{"formula": "RbHgMnBr5", "sg": "C2/c", "xc": "r2SCAN+U+rVV10", "per-atom electron population of the occupied Br(4p) states": 5.6, "occupied Br 4p band center relative to the valence band maximum [eV]": -1.54}
{"formula": "monoclinic Tl₂Zn₃RhF₁₂", "sg": "C2/m, No. 12", "xc": "DFT-r2SCAN", "per-atom electron population of the occupied Tl(6s) states": 1.9, "occupied Tl 6s band center relative to the valence band maximum [eV]": -2.64, "per-atom electron population of the occupied Tl(6p) states": 0.4, "occupied Tl 6p band center relative to the valence band maximum [eV]": -3.05, "per-atom electron population of the occupied Zn(3d) states": 9.9, "occupied Zn 3d band center relative to the valence band maximum [eV]": -3.55}
{"formula": "orthorhombic C₃H₆KO₇P", "sg": "P2₁2₁2₁, No. 19", "xc": "r2SCAN+rVV10", "per-atom electron population of the occupied P(3p) states": 1.1, "occupied P 3p band center relative to the valence band maximum [eV]": -5.51, "per-atom electron population of the occupied O(2p) states": 4.9, "occupied O 2p band center relative to the valence band maximum [eV]": -3.39}
{"formula": "m = 4 monophosphate tungsten bronze W₂O₄(PO₄)", "xc": "r2SCAN+U", "per-atom electron population of the occupied W(5d) states": 3.1, "tungsten 5d band centre (filled states only, Fermi level at zero) [eV]": -6.40, "per-atom electron population of the occupied P(3p) states": 1.0, "phosphorus 3p band centre (filled states only, Fermi level at zero) [eV]": -7.74, "per-atom electron population of the occupied O(2p) states": 4.9, "oxygen 2p band centre (filled states only, Fermi level at zero) [eV]": -5.32}